Computed values

1. Ba2H3NO6 (P-62m, hexagonal), uniaxially strained by +2% along [0001]: DFT-r2SCAN electron effective mass 3.86 electron masses
2. Nb3CN2 (C2/m), -1.5% biaxial strain in the (001) plane: DFT-PBEsol volume 10.5 Å³ per atom